DFT results

PaMn2Al2 (space group I4/mmm)
functional: DFT (r2SCAN)
atomic volume: 18.6 Å3/atom

Pt3Fe5 (space group Cmmm)
functional: DFT (PBEsol)
net spin moment: 1.84 Bohr magnetons per atom